Relaxed structures from a DFT study of these cases:
- an O vacancy with 2 La in place of 2 Hf beside it near the interface of amorphous HfO2 on monolayer MoS2
- an O vacancy near the interface of amorphous HfO2 on monolayer MoS2

They can include metastable forms and reference structures, such as a clean host or a free molecule. Learned potentials proposed many of the starting structures, and made any amorphous part.

A periodic cell (H8Hf44La2Mo16O95S32), relaxed in r2SCAN+rVV10:
197
Lattice="12.6898 0 0 0 10.9897 0 0 0 19.6023" pbc="T T T"
S 7.768 1.317 1.477
S 11.007 1.309 1.483
S 6.186 4.071 1.526
S 9.4 4.051 1.482
S 12.601 4.056 1.514
S 1.49 6.81 1.545
S 7.78 6.809 1.5
S 11.002 6.797 1.477
S 9.405 9.552 1.497
S 12.608 9.559 1.494
S 1.484 1.321 1.551
S 4.616 1.326 1.554
S 3.049 4.074 1.59
S 4.604 6.828 1.591
S 3.069 9.567 1.551
S 6.204 9.562 1.554
Mo 9.383 0.401 3.007
Mo 10.985 3.144 3.048
Mo 7.805 3.154 3.037
Mo 9.392 5.893 3.027
Mo 11.009 8.634 3.033
Mo 3.049 0.399 3.118
Mo 6.218 0.405 3.095
Mo 12.571 0.385 3.074
Mo 1.461 3.148 3.12
Mo 4.636 3.152 3.124
Mo 3.046 5.901 3.147
Mo 6.221 5.898 3.094
Mo 12.574 5.89 3.068
Mo 1.473 8.642 3.092
Mo 7.81 8.636 3.065
Mo 4.64 8.65 3.131
S 7.83 1.336 4.598
S 10.935 1.291 4.558
S 6.256 4.064 4.644
S 9.396 4.068 4.593
S 12.537 4.068 4.634
S 7.835 6.81 4.617
S 10.962 6.8 4.585
S 12.567 9.548 4.613
S 9.421 9.552 4.57
S 1.442 1.306 4.679
S 4.637 1.314 4.667
S 3.048 4.062 4.706
S 1.438 6.817 4.669
S 4.659 6.812 4.685
S 3.045 9.551 4.676
S 6.253 9.563 4.666
H 11.225 8.16 6.845
H 8.537 9.934 6.755
O 11.298 2.52 6.979
H 8.823 3.495 7.1
O 12.074 7.946 7.247
O 11.46 10.593 7.207
H 6.13 5.537 7.283
O 8.451 10.712 7.325
Hf 10.183 1.049 7.357
O 6.751 6.275 7.409
O 3.409 6.65 7.526
O 5.453 1.249 7.74
O 8.627 2.904 7.846
O 5.117 4.003 7.812
O 1.25 4.972 7.817
O 1.867 9.716 7.756
O 4.432 9.746 7.941
La 3.067 0.78 8.055
Hf 3.345 4.792 8.283
Hf 12.544 6.277 8.325
O 11.085 4.917 8.384
Hf 6.203 10.46 8.446
Hf 0.037 9.714 8.517
Hf 6.526 2.778 8.598
La 0.104 2.994 8.581
Hf 3.237 8.231 8.621
O 7.487 8.855 8.626
O 0.63 0.745 9.137
O 1.21 7.649 9.055
O 2.73 3.014 9.199
Hf 7.081 6.89 9.237
O 10.242 0.748 9.324
O 7.457 0.881 9.331
O 9.125 6.454 9.385
O 7.364 4.585 9.548
O 5.127 7.531 9.516
O 10.664 8.883 9.505
Hf 9.027 9.977 9.516
Hf 9.511 4.443 9.642
O 3.017 0.148 10.218
O 3.484 5.392 10.176
O 12.148 6.439 10.333
O 11.069 3.207 10.442
O 5.706 10.487 10.413
O 5.835 2.623 10.469
O 0.437 9.633 10.54
O 0.746 3.762 10.681
O 3.049 8.221 10.772
O 8.447 8.537 10.943
O 8.526 2.829 10.955
Hf 10.155 7.345 10.966
Hf 1.142 0.466 11.153
Hf 10.168 1.607 11.242
O 6.552 6.251 11.234
Hf 0.88 7.782 11.172
O 8.75 10.978 11.312
Hf 6.812 1.012 11.363
Hf 2.588 3.895 11.371
O 10.166 5.323 11.411
Hf 4.589 6.747 11.35
Hf 6.807 4.187 11.582
Hf 4.015 10.116 11.635
Hf 12.118 4.745 11.814
O 1.43 5.66 11.972
O 11.964 0.815 12.095
O 11.645 8.119 12.122
O 1.943 2.08 12.242
O 4.87 4.485 12.269
O 5.211 8.56 12.391
O 2.176 10.306 12.513
O 4.841 0.648 12.631
Hf 8.266 9.338 12.809
O 6.829 2.474 12.99
O 9.283 7.411 13.05
O 8.157 4.715 13.071
O 1.466 7.951 13.059
O 9.774 1.756 13.242
O 7.16 10.911 13.2
O 3.724 6.604 13.307
O 12.297 3.538 13.404
O 10.007 9.856 13.462
O 2.677 4.102 13.558
O 12.144 6.112 13.684
Hf 1.746 6.127 14.027
Hf 11.178 0.427 14.068
Hf 11.065 7.971 14.067
Hf 1.352 2.574 14.173
Hf 8.498 3.036 14.252
O 5.989 6.04 14.296
Hf 5.056 7.885 14.306
Hf 5.847 0.928 14.37
Hf 4.566 4.571 14.38
Hf 8.04 6.311 14.416
O 7.201 8.371 14.419
Hf 1.603 9.501 14.367
O 12.256 9.661 14.503
O 1.767 0.556 14.718
O 3.518 9.102 14.876
O 4.693 2.535 15.015
Hf 11.532 4.774 15.24
O 9.984 6.179 15.176
O 12.456 1.736 15.348
O 0.898 4.569 15.35
O 1.281 7.572 15.403
O 7.448 1.806 15.477
O 10.161 3.253 15.465
O 7.819 4.543 15.527
O 3.301 5.712 15.559
O 5.657 10.316 15.569
O 10.179 0.547 15.762
O 9.947 8.723 15.847
O 2.26 2.623 16.118
O 5.217 7.841 16.372
O 11.964 6.52 16.493
O 7.831 6.962 16.494
O 5.272 4.478 16.597
Hf 7.044 8.922 16.583
Hf 1.276 0.722 16.747
O 1.616 9.684 16.694
Hf 3.854 9.52 16.866
Hf 11.21 2.076 17.027
Hf 4.227 2.508 17.038
Hf 10.14 7.131 17.117
O 8.054 10.563 17.09
O 11.805 4.065 17.199
O 3.333 0.553 17.299
Hf 1.209 4 17.308
Hf 7.177 5.079 17.321
Hf 0.794 7.74 17.283
Hf 10.239 10.204 17.309
O 12.045 0.134 17.423
Hf 7.723 1.58 17.444
Hf 3.767 5.977 17.469
O 3.041 7.911 17.828
O 5.784 1.572 17.863
O 1.596 5.928 17.908
O 11.571 8.49 17.944
O 0.547 2.216 18.026
O 7.797 3.444 18.147
O 3.236 3.991 18.079
O 5.622 9.554 18.119
O 9.712 1.281 18.163
O 9.151 5.671 18.237
O 8.903 8.557 18.221
H 5.786 10.466 18.415
O 5.655 6.104 18.512
H 9.537 4.871 18.612
H 5.821 6.933 18.978
H 8.796 8.435 19.17

A periodic cell (H8Hf44La2Mo16O95S32, charge +2), relaxed in r2SCAN+rVV10:
197
Lattice="12.6898 0 0 0 10.9897 0 0 0 19.6023" pbc="T T T"
S 7.67 1.446 1.493
S 10.9 1.447 1.521
S 6.089 4.19 1.534
S 9.297 4.174 1.51
S 12.486 4.179 1.531
S 1.376 6.938 1.537
S 7.681 6.936 1.501
S 10.89 6.925 1.487
S 2.959 9.699 1.541
S 6.101 9.699 1.549
S 9.298 9.693 1.502
S 12.495 9.701 1.503
S 1.366 1.451 1.563
S 4.511 1.456 1.553
S 2.936 4.196 1.586
S 4.502 6.953 1.575
Mo 9.271 0.531 3.032
Mo 9.283 6.023 3.041
Mo 10.9 8.766 3.038
Mo 2.941 0.529 3.114
Mo 6.111 0.535 3.099
Mo 12.467 0.516 3.1
Mo 1.355 3.277 3.132
Mo 4.527 3.281 3.123
Mo 7.698 3.278 3.059
Mo 10.879 3.281 3.082
Mo 2.941 6.028 3.133
Mo 6.116 6.026 3.09
Mo 12.467 6.02 3.072
Mo 1.368 8.771 3.085
Mo 4.535 8.78 3.116
Mo 7.702 8.767 3.062
S 10.82 1.424 4.593
S 7.711 1.457 4.619
S 6.14 4.197 4.648
S 9.281 4.204 4.618
S 7.72 6.945 4.616
S 10.855 6.933 4.589
S 9.307 9.673 4.576
S 12.468 9.666 4.614
S 1.349 1.434 4.69
S 4.526 1.444 4.668
S 2.946 4.196 4.702
S 12.441 4.209 4.654
S 1.341 6.945 4.661
S 4.55 6.943 4.671
S 2.944 9.679 4.662
S 6.143 9.689 4.662
H 11.242 8.113 6.769
H 8.648 10.056 6.77
O 11.666 2.45 7.11
H 8.84 3.56 7.083
O 12.065 7.934 7.238
O 11.415 10.58 7.208
H 6.102 5.593 7.259
Hf 10.301 1.162 7.36
O 6.751 6.292 7.432
O 8.531 10.801 7.381
O 3.447 6.613 7.65
O 5.482 1.267 7.742
O 1.878 9.725 7.715
O 8.722 2.951 7.834
O 5.092 3.977 7.865
O 4.454 9.781 7.902
La 3.084 0.761 7.975
O 1.319 4.924 7.966
Hf 12.568 6.259 8.296
Hf 3.386 4.8 8.431
O 11.14 4.861 8.398
Hf 0.024 9.706 8.444
Hf 6.232 10.473 8.425
Hf 6.559 2.79 8.589
Hf 3.239 8.286 8.592
O 7.533 8.889 8.62
La 0.198 3.021 8.824
O 1.205 7.664 9.013
O 0.677 0.746 9.113
Hf 7.104 6.913 9.236
O 10.301 0.846 9.344
O 7.47 0.927 9.344
O 2.804 2.954 9.417
O 9.154 6.458 9.363
O 7.41 4.588 9.547
O 5.17 7.612 9.497
O 10.671 8.916 9.499
Hf 9.068 10.052 9.494
Hf 9.559 4.472 9.637
O 3.044 0.127 10.185
O 12.153 6.436 10.287
O 3.71 5.238 10.366
O 5.719 10.488 10.395
O 5.805 2.646 10.473
O 0.37 9.639 10.473
O 11.318 3.275 10.621
O 3.039 8.231 10.701
O 8.665 2.915 10.919
Hf 10.162 7.392 10.932
O 8.46 8.569 10.926
Hf 1.156 0.398 11.119
O 1.321 4.439 11.125
Hf 0.85 7.839 11.113
O 6.508 6.21 11.248
O 8.797 0.037 11.325
Hf 6.834 0.992 11.347
Hf 10.247 1.634 11.282
Hf 4.583 6.875 11.301
Hf 3.314 3.43 11.421
O 10.161 5.366 11.421
Hf 6.925 4.176 11.601
Hf 4.055 10.185 11.644
Hf 12.054 4.833 11.942
O 1.362 5.708 11.861
O 12.015 0.785 12.1
O 1.937 2.053 12.134
O 11.665 8.088 12.113
O 5.023 4.122 12.441
O 5.177 8.598 12.399
O 2.168 10.21 12.455
O 4.795 0.805 12.577
Hf 8.29 9.315 12.805
O 7.003 2.375 12.953
O 9.289 7.398 13.041
O 1.514 7.815 12.999
O 8.223 4.686 13.099
O 7.034 10.79 13.101
O 9.847 1.746 13.264
O 3.794 6.503 13.252
O 12.314 3.518 13.4
O 2.742 4.052 13.499
O 10.023 9.841 13.468
O 12.137 6.08 13.692
Hf 11.231 0.39 14.084
Hf 1.367 2.558 14.13
Hf 1.839 6.067 14.059
Hf 11.05 7.948 14.08
Hf 8.555 3.007 14.296
O 6.029 5.991 14.298
Hf 5.092 7.834 14.297
Hf 1.625 9.424 14.328
Hf 5.904 0.908 14.365
Hf 8.07 6.29 14.443
O 7.215 8.336 14.408
Hf 4.633 4.518 14.468
O 12.287 9.598 14.474
O 1.76 0.505 14.639
O 3.544 9.053 14.832
O 4.751 2.477 15.041
O 10.014 6.157 15.187
O 12.489 1.726 15.334
O 0.939 4.531 15.322
Hf 11.562 4.752 15.295
O 1.317 7.505 15.378
O 7.483 1.753 15.477
O 10.198 3.232 15.509
O 7.834 4.511 15.542
O 5.676 10.302 15.548
O 3.334 5.703 15.558
O 10.218 0.52 15.759
O 9.991 8.688 15.846
O 2.298 2.581 16.061
O 5.234 7.812 16.347
O 12 6.479 16.51
O 7.858 6.942 16.506
O 5.293 4.453 16.595
Hf 7.06 8.895 16.591
O 1.644 9.636 16.626
Hf 1.306 0.678 16.692
Hf 3.875 9.477 16.835
Hf 11.257 2.037 17.044
Hf 4.255 2.428 17.056
Hf 10.179 7.111 17.143
O 8.089 10.523 17.063
O 11.867 4.026 17.217
O 3.352 0.506 17.267
Hf 1.267 3.942 17.297
Hf 7.212 5.049 17.347
Hf 0.834 7.701 17.28
Hf 10.276 10.176 17.317
O 12.091 0.093 17.389
Hf 7.757 1.534 17.464
Hf 3.79 5.94 17.493
O 3.056 7.878 17.806
O 5.818 1.514 17.873
O 1.639 5.88 17.891
O 11.625 8.462 17.936
O 0.604 2.16 17.995
O 7.826 3.402 18.141
O 3.268 3.929 18.067
O 5.637 9.519 18.095
O 9.753 1.223 18.163
O 9.18 5.636 18.227
O 8.964 8.542 18.236
H 5.79 10.426 18.414
O 5.671 6.063 18.514
H 9.563 4.862 18.659
H 5.838 6.822 19.087
H 8.858 8.438 19.188

A periodic cell (H8Hf44La2Mo16O95S32, charge +2), relaxed in r2SCAN+rVV10:
197
Lattice="12.6898 0 0 0 10.9897 0 0 0 19.6023" pbc="T T T"
S 1.581 1.903 1.529
S 4.727 1.903 1.545
S 7.868 1.899 1.522
S 11.084 1.909 1.53
S 0.002 4.642 1.499
S 9.46 4.626 1.519
S 1.577 7.386 1.504
S 7.857 7.382 1.522
S 11.07 7.367 1.472
S 0.003 10.147 1.466
S 3.168 10.147 1.521
S 6.306 10.158 1.544
S 9.482 10.15 1.478
S 6.308 4.631 1.555
S 3.152 4.654 1.557
S 4.72 7.401 1.56
Mo 9.464 6.472 3.043
Mo 12.672 6.477 3.049
Mo 11.097 9.224 3.007
Mo 0.003 0.961 3.075
Mo 3.147 0.985 3.095
Mo 6.308 0.983 3.113
Mo 9.461 0.982 3.053
Mo 1.562 3.73 3.098
Mo 4.726 3.726 3.111
Mo 7.897 3.72 3.098
Mo 11.077 3.78 3.061
Mo 3.141 6.484 3.109
Mo 6.303 6.472 3.107
Mo 1.564 9.218 3.053
Mo 4.736 9.224 3.104
Mo 7.902 9.223 3.063
S 11.061 1.946 4.51
S 11.052 7.393 4.545
S 9.485 4.671 4.635
S 12.66 4.67 4.636
S 1.541 7.403 4.634
S 7.908 7.399 4.635
S 3.136 10.131 4.639
S 9.53 10.122 4.563
S 12.676 10.104 4.592
S 1.552 1.887 4.657
S 4.719 1.898 4.667
S 7.906 1.884 4.66
S 6.314 4.639 4.659
S 3.139 4.65 4.672
S 4.727 7.394 4.674
S 6.327 10.127 4.659
O 10.934 2.112 6.054
H 11.203 8.141 6.734
H 8.553 9.541 6.795
O 11.37 10.628 7.144
H 8.916 3.378 7.159
H 6.215 5.339 7.25
O 12.016 7.946 7.208
Hf 9.878 0.775 7.433
O 6.871 6.039 7.403
O 3.239 6.482 7.411
O 8.461 10.327 7.35
O 1.823 9.628 7.604
O 5.5 1.056 7.718
La 3.066 0.661 7.837
O 2.409 2.889 7.792
O 8.769 2.735 7.874
O 5.12 3.864 7.929
O 4.406 9.546 7.88
Hf 3.274 4.658 8.207
O 1.067 5.084 8.168
La 0.106 2.949 8.347
O 11 4.732 8.369
Hf 0.024 9.701 8.427
Hf 12.305 6.303 8.455
Hf 3.102 8.113 8.463
Hf 6.157 10.242 8.475
Hf 6.507 2.604 8.615
O 7.421 8.615 8.751
O 0.62 0.742 8.931
O 1.003 7.75 9.046
O 10.206 0.499 9.325
O 7.499 0.642 9.302
Hf 7.007 6.618 9.269
O 5.013 7.267 9.346
O 10.639 8.579 9.537
O 7.353 4.375 9.595
O 9.067 6.243 9.567
Hf 9.002 9.655 9.621
Hf 9.493 4.241 9.743
O 2.987 0.301 10.181
O 3.47 4.984 10.196
O 11.149 2.963 10.364
O 0.313 9.788 10.449
O 5.636 10.34 10.399
O 5.824 2.392 10.459
O 12.187 6.305 10.484
O 1.013 3.119 10.584
O 2.961 8.191 10.58
O 8.554 2.638 10.943
Hf 1.1 0.658 11.025
Hf 10.165 7.077 11.14
O 8.446 8.307 11.065
O 6.291 6.006 11.222
Hf 4.389 6.723 11.2
Hf 0.726 7.978 11.152
Hf 10.172 1.406 11.261
Hf 6.824 0.793 11.366
O 8.766 10.773 11.352
O 10.283 5.038 11.478
Hf 6.708 3.973 11.631
Hf 3.884 10.1 11.582
Hf 2.776 3.708 11.735
Hf 12.268 4.364 11.684
O 1.439 5.213 12.028
O 11.97 0.741 12.13
O 11.604 8.108 12.18
O 4.987 8.429 12.322
O 4.811 3.969 12.435
O 1.997 10.192 12.378
O 2.067 1.903 12.452
O 4.785 0.515 12.634
O 1.526 7.75 12.942
Hf 8.29 9.169 12.89
O 6.869 2.239 12.968
O 8.093 4.553 13.053
O 9.325 7.217 13.131
O 9.746 1.58 13.24
O 3.701 6.316 13.187
O 7.073 10.679 13.173
O 12.315 3.369 13.395
O 10 9.71 13.564
O 12.154 5.982 13.678
O 2.675 3.934 13.791
Hf 1.707 5.96 14.029
Hf 11.161 0.286 14.111
Hf 4.966 7.659 14.225
Hf 11.107 7.803 14.182
Hf 1.338 2.383 14.291
Hf 8.485 2.877 14.263
O 5.955 5.848 14.29
Hf 1.597 9.365 14.288
Hf 5.819 0.779 14.373
Hf 8.002 6.143 14.445
O 7.124 8.182 14.368
Hf 4.573 4.383 14.527
O 12.268 9.522 14.54
O 1.765 0.377 14.777
O 3.509 8.984 14.814
O 4.672 2.334 15.119
Hf 11.512 4.632 15.2
O 9.923 5.971 15.228
O 1.285 7.468 15.326
O 12.43 1.565 15.398
O 10.15 3.09 15.437
O 0.864 4.428 15.405
O 7.435 1.636 15.474
O 7.746 4.374 15.537
O 3.312 5.675 15.563
O 5.636 10.231 15.629
O 10.152 0.401 15.802
O 9.92 8.561 15.886
O 2.203 2.446 16.211
O 11.938 6.484 16.335
O 5.176 7.726 16.286
O 7.782 6.83 16.504
Hf 6.977 8.782 16.55
O 5.211 4.328 16.65
O 1.609 9.522 16.698
Hf 1.228 0.541 16.805
Hf 3.827 9.361 16.838
Hf 11.163 1.944 17.06
Hf 4.177 2.303 17.13
Hf 10.13 6.973 17.141
O 8.021 10.388 17.137
O 11.73 3.971 17.201
Hf 0.781 7.615 17.239
Hf 7.13 4.944 17.341
O 3.291 0.384 17.374
Hf 1.138 3.856 17.362
Hf 10.206 10.052 17.356
Hf 7.688 1.417 17.451
Hf 3.707 5.821 17.504
O 12.007 10.965 17.47
O 3.028 7.758 17.818
O 5.767 1.421 17.934
O 1.528 5.799 17.912
O 11.607 8.31 17.958
O 0.444 2.079 18.065
O 7.766 3.302 18.134
O 3.171 3.838 18.123
O 5.595 9.297 18.14
O 9.671 1.141 18.195
O 9.092 5.54 18.251
O 8.987 8.415 18.299
O 5.595 6.03 18.511
H 5.788 10.17 18.517
H 9.476 4.714 18.57
H 5.741 6.912 18.881
H 8.847 8.198 19.226

A periodic cell (H8Hf44La2Mo16O95S32), relaxed in r2SCAN+rVV10:
197
Lattice="12.6898 0 0 0 10.9897 0 0 0 19.6023" pbc="T T T"
S 4.468 1.534 1.526
S 7.663 1.516 1.456
S 10.892 1.535 1.521
S 6.068 4.268 1.506
S 9.278 4.262 1.499
S 12.468 4.274 1.544
S 7.668 7.014 1.488
S 10.881 7.008 1.5
S 6.072 9.762 1.522
S 9.293 9.777 1.491
S 12.475 9.792 1.53
S 1.335 1.533 1.581
S 2.903 4.286 1.578
S 1.346 7.03 1.559
S 4.475 7.031 1.558
S 2.92 9.779 1.552
Mo 6.082 0.606 3.048
Mo 9.264 0.619 3.022
Mo 7.674 3.35 3.03
Mo 9.264 6.107 3.04
Mo 10.88 8.847 3.049
Mo 7.683 8.85 3.04
Mo 2.92 0.612 3.121
Mo 12.436 0.611 3.127
Mo 1.336 3.362 3.14
Mo 4.507 3.361 3.096
Mo 10.85 3.367 3.074
Mo 2.922 6.113 3.135
Mo 6.094 6.105 3.067
Mo 12.443 6.107 3.1
Mo 1.34 8.859 3.114
Mo 4.51 8.855 3.106
S 7.67 1.506 4.549
S 4.527 1.529 4.647
S 10.793 1.548 4.63
S 6.12 4.271 4.618
S 9.242 4.284 4.604
S 7.691 7.032 4.601
S 10.826 7.021 4.614
S 6.121 9.774 4.634
S 9.284 9.759 4.56
S 12.43 9.755 4.65
S 1.331 1.523 4.707
S 2.944 4.276 4.692
S 12.411 4.278 4.665
S 1.328 7.027 4.682
S 4.542 7.022 4.662
S 2.932 9.764 4.676
H 8.265 3.293 6.829
H 8.6 9.817 6.755
O 7.915 2.444 7.134
O 11.532 0.293 7.203
H 6.081 5.456 7.172
O 6.743 6.152 7.316
H 11.114 7.958 7.361
O 12.082 8.012 7.39
O 8.42 10.557 7.352
O 3.479 6.569 7.468
Hf 9.787 1.155 7.564
O 5.027 3.926 7.7
O 1.281 4.788 7.654
O 5.309 1.108 7.815
O 1.657 9.613 7.906
O 4.356 9.655 7.893
La 2.963 0.666 8.103
O 10.185 2.947 8.111
Hf 3.298 4.734 8.25
Hf 0.077 6.28 8.323
Hf 6.133 10.335 8.447
Hf 6.359 2.695 8.508
La 12.612 2.954 8.497
O 11.301 5.025 8.486
Hf 12.499 9.96 8.513
O 7.432 8.735 8.637
Hf 3.327 8.087 8.666
Hf 7.13 6.743 9.14
O 0.613 0.822 9.24
O 1.549 7.221 9.24
O 7.476 0.746 9.298
O 2.807 2.944 9.277
O 9.158 6.382 9.338
O 10.225 0.563 9.414
O 7.489 4.376 9.384
O 10.626 8.9 9.4
O 5.168 7.433 9.491
Hf 9.63 4.347 9.592
Hf 8.921 9.885 9.578
O 3.567 5.327 10.155
O 3.017 0.055 10.255
O 12.172 6.538 10.322
O 0.776 3.969 10.394
O 0.436 9.552 10.424
O 5.688 10.39 10.406
O 5.878 2.538 10.476
O 11.187 3.121 10.576
O 3.159 8.18 10.844
Hf 10.22 7.289 10.932
O 8.622 2.779 10.959
O 8.48 8.448 10.969
O 6.641 6.1 11.099
Hf 1.143 0.373 11.202
Hf 2.564 3.834 11.24
Hf 0.944 7.763 11.182
Hf 10.196 1.524 11.291
Hf 6.792 0.915 11.374
O 10.235 5.292 11.382
Hf 4.684 6.634 11.357
O 8.711 10.91 11.368
Hf 6.911 4.073 11.524
Hf 4.033 10.006 11.661
Hf 12.166 4.713 11.768
O 1.458 5.593 11.982
O 11.975 0.675 12.136
O 1.831 2.079 12.148
O 11.648 8.127 12.131
O 4.995 4.461 12.265
O 5.327 8.465 12.386
O 2.17 10.207 12.519
O 4.861 0.572 12.639
Hf 8.281 9.256 12.836
O 6.888 2.38 12.973
O 8.196 4.642 13.072
O 9.306 7.333 13.058
O 1.482 7.876 13.084
O 7.145 10.808 13.224
O 9.81 1.672 13.275
O 3.769 6.54 13.287
O 12.341 3.505 13.366
O 2.741 4.013 13.518
O 10.006 9.793 13.509
O 12.165 6.07 13.674
Hf 1.797 6.049 14.016
Hf 11.208 0.339 14.108
Hf 1.372 2.542 14.147
Hf 11.083 7.905 14.065
Hf 8.532 2.97 14.261
Hf 4.615 4.492 14.336
O 6.034 5.981 14.292
Hf 5.097 7.811 14.303
Hf 5.881 0.857 14.388
Hf 8.078 6.238 14.429
Hf 1.628 9.421 14.395
O 7.24 8.305 14.453
O 12.28 9.579 14.542
O 1.776 0.504 14.686
O 3.576 9.072 14.842
O 4.743 2.481 15.009
Hf 11.568 4.724 15.221
O 10.017 6.12 15.195
O 12.482 1.701 15.343
O 0.938 4.503 15.323
O 1.37 7.495 15.416
O 7.484 1.735 15.485
O 10.198 3.204 15.461
O 7.85 4.474 15.538
O 3.355 5.63 15.54
O 5.698 10.268 15.614
O 10.201 0.494 15.796
O 9.967 8.67 15.884
O 2.3 2.567 16.099
O 5.25 7.777 16.365
O 12.016 6.477 16.474
O 7.864 6.896 16.518
O 5.319 4.416 16.615
Hf 7.09 8.854 16.594
Hf 1.318 0.678 16.725
O 1.662 9.634 16.673
Hf 3.903 9.468 16.852
Hf 11.248 2.028 17.03
Hf 4.271 2.46 17.033
Hf 10.194 7.074 17.13
O 8.09 10.492 17.146
O 11.849 4.02 17.185
O 3.373 0.499 17.281
Hf 1.254 3.944 17.291
Hf 7.209 5.019 17.334
Hf 0.848 7.681 17.283
Hf 10.282 10.146 17.343
O 12.092 0.084 17.418
Hf 7.762 1.518 17.455
Hf 3.81 5.92 17.452
O 3.081 7.859 17.816
O 5.821 1.525 17.869
O 1.643 5.867 17.907
O 0.59 2.169 18.016
O 11.636 8.432 17.955
O 3.272 3.93 18.076
O 5.66 9.451 18.134
O 9.757 1.232 18.184
O 7.842 3.386 18.157
O 9.197 5.616 18.247
O 8.98 8.489 18.268
O 5.678 6.065 18.523
H 5.842 10.35 18.454
H 9.582 4.806 18.602
H 5.835 6.918 18.947
H 8.851 8.302 19.202
